DFT results

compound	case	theory	remark	⟨d(C–C)⟩ over 2 C neighbors of the defect C [Å]
diamond (carbon)	C_i–Ge_C center, charge state -2, Cs symmetry	HSE06 at r2SCAN's lattice	the defect has a further local mode, which wasn't calculated	1.352